Computed values

Task: estimate the PBEsol (partly with r2SCAN force constants) + T-matrix and Boltzmann transport result for Ti replacing C in 4H-SiC (4H structure at 300 K, Ti relaxed to an interstitial-like position next to the vacant hexagonal carbon site, defect charge +2, 1×10²⁰ defects per cm³, relaxation time approximation excluding scattering by free carriers) (remark: the same calculation in r2SCAN missed its lab check on dopants that give free carriers; the defect's scattering is probably a little low; from a small supercell, whose images affect the defect strongly).
Answer: phonon frequency (below which 50% of the heat is carried) 2.3 THz and phonon mean free path (below which 50% of the heat is carried) 1900 nm

Q: What does r2SCAN+rVV10 give for antipolar o-Hf0.25Zr0.75O2 (Pbca) with Ge substituted at 6.25% of the cation sites (relaxed lattice parameters and positions (zero stress), one Zr23Hf7Ge2O64 SQS, no configurational averaging)?
A: The effective coordination number of Ge is 5.8, the mean bond length of Ge is 1.946 Å, the effective coordination number of Zr is 6.8, the mean bond length of Zr is 2.145 Å, the effective coordination number of Hf is 6.8 and the mean bond length of Hf is 2.135 Å.

Q: What does HSE06 on r2SCAN geometries give for an H atom (neighbours Zn at 1.63 Å (which has 4 O), In at 1.98 Å (4 O); nearest O at 2.49 and 2.56 Å) at interstitial H (charge -1; as H on metal; nearest metals Zn at 1.6 Å, In at 2.0 Å, Zn at 3.2 Å, Zn at 3.3 Å and In at 3.7 Å) in reduced-density amorphous InGaZnO4 (ρ = 5.53 g cm⁻³) (remark: such values missed their lab check, which had only other elements; a learned potential made the glass; usually not the lowest form at this charge)?
A: The quadrupole coupling C_Q of ²H is 0.051 MHz and the field-gradient asymmetry η is 0.59.

Q: What does r2SCAN give for Hf replacing In, plus added H, near the interface of an amorphous HfO2 layer on amorphous In2O3 (d_int = 3.0 Å (in a-In2O3, from interface #1)) (remark: one site in one model; a metastable level in HSE06; the glass itself may hold the carrier; includes a wider rearrangement of the stack; the same calculation in HSE06 missed its lab check)?
A: The transition level above valence band of amorphous In2O3 (+4/+3) is 0.87 eV.

Task: estimate the ωB97X-D3(BJ) result for gaseous RhCp(CO)(SMe2) (name: carbonyl(cyclopentadienyl)(dimethyl sulfide)rhodium).
Answer: Hirshfeld charge on the Rh atom 0.14 e, Hirshfeld charge on the cyclopentadienyl ligand -0.16 e, Hirshfeld charge on the carbonyl ligand -0.16 e and Hirshfeld charge on the dimethyl sulfide ligand 0.19 e

Task: estimate the harmonic transition-state theory on optB88-vdW//rev-vdW-DF2 result for the reaction Al(N(CH3)2)3* + RhF6* → Al(N(CH3)2)3F* + RhF5* on Al/Rh-terminated RhAl(110) (remark: the same calculation in rev-vdW-DF2 missed its lab check on barriers; the path may rise further; only an estimate, as no saddle converged; further bonds break past the saddle).
Answer: log10 of the backward rate constant in s⁻¹ (300 °C, per site at unit coverages) -19.4

Q: What does B3LYP-D4/C-PCM give for the aqueous cleavage of the Si-N bond of Si(OH)3-NH2 (a cluster model of silicon nitride) by water (helped by H2PO4⁻) (3 further explicit waters, etchant at 1 mol/L, associative path) (remark: this method missed its lab check; ωB97M-V's Si-N barriers are far below those from measured etch rates)?
A: The Gibbs energy rise at 25 °C (between the two points that set ωB97M-V's barrier) is 16.6 kJ/mol.

Task: estimate the r2SCAN+rVV10 result for wurtzite-type Al0.75Sc0.25N doped with zinc on 4.17% of the cation sites and oxygen on 4.17% of the anion sites (zero pressure, single Al34Sc12Zn2N46O2 SQS realization, lowest switching path found with all atoms free to move independently, 48 f.u.).
Answer: volume per cation site (at the transition state) 22.78 Å³, c/a ratio (at the transition state) 1.541 and calculated band gap (at the transition state) 3.03 eV

Task: estimate the rev-vdW-DF2//r2SCAN+rVV10 result for the reaction MoOCl4 → MoOCl3* + Cl* at a full inhibitor layer of butylphosphonic acid (bound by BuPO3H2 → PC4H10O3* + ½ H2; 5.9 per nm²) on clean (110) surface of molybdenum (surface cell area 1.54 nm²) (remark: not checked against measurements; from a constrained structure, not a true saddle).
Answer: transition-state energy (relative to the separated reactants) 5.67 eV

Task: estimate the HSE06 result for a pair made of N replacing O and a vacancy on the O sublattice in A-type La2O3 (lowest-energy configuration for each charge state) (remark: not checked against measurements).
Answer: change in formation energy at a hydrostatic volume change of -1.5% (charge +1, Fermi level at the valence band top) 44 meV, change in formation energy at a hydrostatic volume change of +1.5% (charge +1, Fermi level at the valence band top) -51 meV, change in formation energy at -2% biaxial strain in the (001) plane (charge +1, Fermi level at the valence band top) -12 meV, change in formation energy at +2% biaxial strain in the (001) plane (charge +1, Fermi level at the valence band top) 38 meV, change in formation energy at -1% strain under uniaxial stress along [100] in the most favourable orientation (charge +1, Fermi level at the valence band top) 25 meV and change in formation energy at +1% strain under uniaxial stress along [100] in the most favourable orientation (charge +1, Fermi level at the valence band top) 3 meV

Task: estimate the r2SCAN+rVV10 result for the band of the Si-H stretch of SiH bonded to three Si (2 modes per cell) at the reacting site before the step Si2H5* → SiH* + SiH4(g) (at two bonded surface atoms (Si-Si2H5 and Si-H)) on H-terminated Si(110) (apart from the reaction site) (1.3 nm² surface cell).
Answer: harmonic wavenumber of the band's lowest mode 2152 cm-1 and harmonic wavenumber of the band's highest mode 2170 cm-1

Q: What does transition-state theory on r2SCAN+rVV10 give for the reaction butanal → C4H7O* + H* (as an enolate) on Cu2O(100) with a bridging OH density of 5.6 nm⁻², as a model of the native oxide on Cu (supercell area 1.43 nm², p_gas = 10 Pa) (remark: this method missed its lab check on sticking probabilities; a lower path may exist; with estimated vibrations)?
A: The log10 of the prefactor of the reaction from the adsorbed state in s⁻¹ (250 °C) is 11.7 and the log10 of the rate constant of the reaction from the adsorbed state in s⁻¹ (250 °C) is -2.1.

Task: estimate the r2SCAN with HSE06 band edges result for In on Si's site in zinc-blende GeSi (F-43m) (remark: this method missed its lab check).
Answer: transition level above valence band (0/-1) 0.15 eV and transition level below conduction band (0/-1) 0.94 eV

Q: What does r2SCAN+SOC give for Ga2Rh3La (P6/mmm, No. 191) (relaxed using the r2SCAN functional)?
A: The mean Fermi velocity is 6.54 ×10⁵ m/s.

Q: What does binary-encounter-Bethe (BEB) theory on Hartree-Fock orbitals with an ωB97M-V threshold give for gaseous GaH2(NMe3) (name: dihydrido(trimethylamine)gallium) (remark: not checked against measurements)?
A: The peak total electron-impact ionization cross section is 14.3 Å² and the electron energy at the peak of the ionization cross section is 72 eV.

Task: estimate the B2GP-PLYP-D3(BJ)//ωB97X-D3(BJ) result for the CrBr2⁺ + O + 2e⁻ channel in electron ionization of gaseous CrOBr2 (remark: not checked against measurements; spin-contaminated).
Answer: thermochemical threshold energy at 0 K 14.13 eV

Q: What does RPBE on r2SCAN+rVV10 geometries give for a shorted capacitor of wurtzite Al0.67Sc0.33N (0001) between Cu(111) electrodes (8 cation planes thick, ordered alloy with zigzag chains of the rarer cation, fcc Cu strained to fit the film, abrupt single-domain model) (remark: not checked against measurements)?
A: The out-of-plane electric field in the film (negative if it opposes the polarization) is -1.5 MV/cm.

Task: estimate the r2SCAN result for Si located at the Σ5 (001) twist grain boundary of fcc Rh (most stable site, solute coverage of 1 atom per 0.72 nm²).
Answer: shortest Si-Rh distance from the solute 2.34 Å, Bader charge of the Si solute 0.86 e and Voronoi volume of the Si solute 13.4 Å³

Task: estimate the rev-vdW-DF2//r2SCAN+rVV10 result for the reaction C4H11O3Si* + H* → C4H10 + H2O3Si* at a full inhibitor layer of butyltrihydroxysilane (bound by Si(nBu)(OH)3 → SiC4H11O3* + H*; 2.8 per nm²) on methylated a-SiO2 (SiOCH model) with 2.8 Si-CH3 and 1.4 OH per nm² (surface cell area 1.45 nm²) (remark: r2SCAN+rVV10 missed its lab check on layers' densities and losses; one patch of a glass that a learned potential made; the slab may have a lower form).
Answer: activation barrier 2.54 eV, reaction energy (to the adsorbed products) -0.76 eV, reaction energy (to the separated products) -0.41 eV and desorption energy of the gaseous product 0.36 eV

Q: What does r2SCAN give for Ru in an interstitial position in α-AlF3 (R-3c, No. 167) (remark: the guest may have taken a host atom's site)?
A: The distance from the Ru atom to its nearest neighbour, F (charge +4) is 1.88 Å and the distance from the Ru atom to its nearest neighbour, F (charge +3) is 1.95 Å.

Q: What does HSE06 on r2SCAN+rVV10 geometries give for wurtzite GaN with In on 33.3% of the cation sites ((0001) film at 0% biaxial strain, one quasi-random Ga32In16N48 cell, uniform polarization reversal through the layered hexagonal structure) (remark: not checked against measurements)?
A: The switching barrier is 520.0 meV per formula unit.

Q: What does LC-ωPBE-D3(BJ)/SMD//B3LYP-D4 with no outer waters and a literature proton hydration energy give for the loss of H⁺ from [Co(NO3)(H2O)5]⁺ to give [Co(NO3)(OH)(H2O)4] in water (ligand, in any protonation state: nitrate) (remark: the same calculation in ωB97M-V/SMD missed its lab check; the method's mean absolute error on like measurements is 4.1 log units)?
A: The pKa at 25 °C is 11.8.

Task: estimate the HSE06 ΔSCF on r2SCAN+rVV10 geometries result for a surface Al atom (bonded to 4 O, and to O of the adsorbate; 1.2 Å below the adsorbate-free surface's top heavy atom) beside adsorbed atomic O on a-Al2O3 functionalized with OH at 7.2 groups/nm² (at a coverage of 0.90/nm²) (remark: one small patch, and a learned potential made the glass; the surface is metastable, as it has a lower form; its calibration, in a metal, may not carry over; at best metastable, as a reacted form is lower; a bond of the surface opens).
Answer: core-level Al 2p3/2 binding energy (from the vacuum level of the adsorbate-free surface, calibrated to one measured line) 79.06 eV

Task: estimate the r2SCAN + T-matrix and Boltzmann transport result for Hf replacing In in bixbyite In2O3 (Ia-3, No. 206) (In(C2) site, q = +1, without phonon-carrier scattering, n_def = 1e20 cm⁻³) (remark: this method missed its lab check on dopants that give free carriers; the defect's scattering is probably a little low).
Answer: mean phonon-defect scattering rate from the force-constant change alone (0.5 THz) 0.0019 ns⁻¹, mean phonon-defect scattering rate from the force-constant change alone (1 THz) 0.041 ns⁻¹, mean phonon-defect scattering rate from the force-constant change alone (1.5 THz) 0.26 ns⁻¹, mean phonon-defect scattering rate from the force-constant change alone (2 THz) 1.1 ns⁻¹, mean phonon-defect scattering rate from the force-constant change alone (3 THz) 9.1 ns⁻¹ and mean phonon-defect scattering rate from the force-constant change alone (4 THz) 14 ns⁻¹

Q: What does r2SCAN+rVV10 give for perovskite-phase NaTaO3 ((001)-oriented film under 0% biaxial strain, Pnma phase) (remark: not checked against measurements)?
A: The share of O in the valence band edge is 0.98, the share of Ta in the conduction band edge is 0.95 and the share of O in the conduction band edge is 0.05.

Task: estimate the PBEsol on r2SCAN geometries result for the (111) SISF in AlTi (P4/mmm, No. 123) (translation 1/6[11-2], biaxial ε_∥ = −2% (compressive)) (remark: the same calculation in r2SCAN missed its lab check).
Answer: fault energy 183 mJ/m²

Task: estimate the HSE06-D3(BJ)//r2SCAN+rVV10 result for the reaction Zn(PEt3)2* + 2 F* → Zn vacancy + ZnF2(PEt3)2(g) at a top Zn atom (originally bonded to 4 F and 1 O) on fluorinated ZnO(10-10) in the wurtzite structure, 11.9×10¹⁴ F/cm² (1.34 nm² supercell) (remark: not checked against measurements; a state may be metastable; crowded by its periodic images; the surface is metastable, as it has a lower form).
Answer: desorption energy of the etch product 3.60 eV

Q: What does rev-vdW-DF2 give for thiophene adsorbed on Ru(0001), with a full layer of H in fcc hollows (coverage 0.99 per nm², intact) (remark: not checked against measurements)?
A: The adsorption energy (negative if bound) is -0.45 eV.

Q: What does r2SCAN give for an O atom (bonded to 3 In and 1 Ga; 3.18 Å from the defect) at an O vacancy holding two H (charge 0; as two H on metals; the missing O was bonded to 3 In and 1 Zn; nearest metals In at 2.1 Å, In at 2.1 Å, In at 2.1 Å, In at 3.3 Å and In at 3.8 Å) in amorphous In-Ga-Zn-O (In:Ga:Zn = 4:1:1) (remark: such values missed their lab check; a learned potential made the glass; includes a lasting rearrangement of the glass)?
A: The quadrupole coupling C_Q of ¹⁷O is -1.82 MHz and the field-gradient asymmetry η is 0.42.

Task: estimate the r2SCAN on HSE06 geometries result for a vacancy on the N sublattice in beta-Si3N4 (charge +2, spin 1/2, on the N site with 3 Si at a mean 1.73 Å, about Cs symmetry, nucleus: Si with 3 N at 1.68 Å, 3.49 Å from the atom with the most spin) (remark: this charge is never the stable one).
Answer: net spin on the atom (in its Voronoi cell) 0.203 electrons

Task: estimate the r2SCAN+rVV10 + harmonic transition-state theory on rescaled rev-vdW-DF2 geometries and vibrations result for inward diffusion of H at the Si-terminated MnP-type RhSi(011) surface (axes b < a < c, 1.3 H atoms/nm², from its most stable site on the surface to that up to 2.15 Å deep, no tunneling) (remark: not checked against measurements).
Answer: log10 of the rate constant in s⁻¹ (200 °C) 0.6, log10 of the rate constant in s⁻¹ (300 °C) 2.8 and log10 of the rate constant in s⁻¹ (400 °C) 4.3

Q: What does r2SCAN+rVV10 give for Mo-substitutional Pt in freestanding ML 2H-MoS2 (remark: not checked against measurements)?
A: The formation energy when neutral (from fcc Pt and bcc Mo) is 5.02 eV.